According to MGGAC, ZrNi3Ge2Si2 (Pm) has a density of states within about 0.4 eV of the Fermi level of 0.404 states/eV per atom.
At the DFT-PBEsol level, As on the Si site in Ti5Si2Bi (Fmmm) (1 of 8 replaced) shows a density of states within about 0.4 eV of the Fermi level of 0.974 states/eV per atom.
According to DFT-PBEsol, Pb on the Ge site in LaRh6Ge3As (P-6m2) (1 of 9 replaced) has a density of states within about 0.4 eV of the Fermi level of 0.406 states/eV per atom.
At the PET-OMat-S (machine-learned potential) level, the (100) surface of SrLaCo (Cmcm) (7.8 Å film) shows a surface energy of 0.4 J/m².
At the r²SCAN+SOC level, alpha-osmium tetraphosphide (remark: doubtful: it includes the strain energy of another functional's geometry) shows an energy of formation of -0.4 eV per atom.
According to DFT-r2SCAN, Ir substituting for Co in TiCoNiZn (F-43m) (1 in 8) has a density of states within about 0.4 eV of the Fermi level of 0.412 states/eV per atom and a spin polarisation near the Fermi level of 50.72 %.
According to r²SCAN+SOC, the Ba3SnN (11-20) surface (P63/mmc) (thickness t = 11.3 Å) (remark: doubtful: it includes the strain energy of another functional's geometry) has a surface energy of 0.5 J/m².
At the DD-RSH-CAM level, a neutral Se vacancy (site 4 of 6) in Cd5ZnSe6 (P1) (24-atom cell) shows a calculated widest gap near the Fermi level of 1.896 eV and a calculated gap between filled and empty levels of 1.896 eV.
At the DFT-HSE06 level, the BaIrIn2 (11-20) surface (R3m) (thickness t = 7.0 Å) shows a calculated band gap of 0.0 eV.
According to r²SCAN+D3(BJ), Mg on the In site (next to 2 P and 2 Sb) in In2Ga3P2Sb3 (Cm) (1 of 6 replaced) (remark: doubtful: it includes the strain energy of another functional's geometry) has a substitution energy of -0.3 eV.
According to v2-sregTM, Ti3AuH3 (Pm-3n) has a density of states within about 0.4 eV of the Fermi level of 0.530 states/eV per atom.
According to optPBE-vdW, CsRb3Au4 (R-3m) has a calculated band gap of 0.7 eV.
At the DFT-PBEsol level, YScSb (P4/nmm) shows a bulk modulus of 76 GPa.
According to DFT-r2SCAN, Sb substituting for Se in Th2N2Se (P-3m1) (1 in 6) has a substitution energy of 3.7 eV.
At the DFT-PBEsol level, the In2Ga2N3As (11-20) surface (R3m) (thickness t = 8.9 Å) shows a surface energy of 0.8 J/m².
According to DFT-r2SCAN, Bi on the Ti site in A15 Ti3Ir (Pm-3n) (1 of 24 replaced) has a lattice constant a of 5.026 Å, a mean distance from the doped site to its 14 nearest neighbours of 2.993 Å and a change in volume per atom of 1.571 %.
At the HSE06@PBE level, the theta-aluminum(III) oxide (100) surface (C2/m) (thickness t = 5.7 Å) shows a calculated smallest direct gap of 6.221 eV. Experimentally, bulk Al2O3 (α, R-3c) has a band gap of 8.8 eV (direct).
According to r²SCAN+SOC, the (010) surface of NbPtGe (Pnma) (9.8 Å film) has a work function of 4.6 eV.
According to DFT-r2SCAN, Mo on the Fe site in FePtNi2 (I-4m2) (dopant: Mo, 20%) has a density of states within about 0.4 eV of the Fermi level of 0.805 states/eV per atom, a spin polarisation near the Fermi level of -47.58 %, a net spin moment of the cell of 20.16 μB and a largest spin moment on one atom of 3.322 μB.
At the HISS level, the RbSbTe2 (11-20) surface (R3m) (thickness t = 6.7 Å) shows a calculated smallest direct gap of 1.363 eV.
At the BLYP level, La on the Y site in YFeC (P42/mmc) (1 of 8 replaced) (remark: doubtful: it includes the strain energy of another functional's geometry) shows a substitution energy of 0.7 eV.
At the SOGGA level, the (010) surface of MgInBr3 (Pnma) (7.8 Å film) shows an electron affinity of 3.0 eV.
According to PET-OMat-S+D3(BJ) (machine-learned potential), CaSrZnBi2 (Cmc21) has a bulk modulus of 34 GPa.
According to DFT-HSE06, the LuO2 (010) surface (C2/m) (thickness t = 3.6 Å) has an ionization potential of 5.8 eV.
At the DFT-PBEsol level, the BiAsSe (110) surface (Pnma) (thickness t = 5.2 Å) shows a calculated smallest direct gap of 0.763 eV.
At the DFT-r2SCAN level, the (001) surface of TaVB3 (Cmcm) (7.6 Å film) shows a density of states within about 0.2 eV of the Fermi level of 0.278 states/eV per atom.
At the rMS-RPBEl level, Sr8S2TeSe5 (Immm) (remark: doubtful: it includes the strain energy of another functional's geometry) shows an energy of mixing from Sr4SSe3 and Sr4STe3 in the Cmmm structure of 5.409 meV/atom.
At the HSE06+D3(BJ) level, Sb substituting for As in TeAsI (C2/m) (1 in 12) shows a substitution energy of -0.3 eV.
According to HSE12, the Pb2CdS3 (001) surface (Cmcm) (thickness t = 5.8 Å) has an electron affinity of 2.7 eV.
According to DFT-r2SCAN, Sr2MoW3S12 (C2) has a volume of 24 Å³ per atom.
According to DFT (LDA), the MgZr3Pt2PdAl2 (010) surface (Amm2) (thickness t = 6.2 Å) (remark: doubtful: it includes the strain energy of another functional's geometry) has a surface energy of 2.4 J/m².
At the DFT-r2SCAN level, the Sr2Pd (100) surface (I4/mcm) (thickness t = 11.1 Å) shows a density of states within about 0.2 eV of the Fermi level of 0.511 states/eV per atom.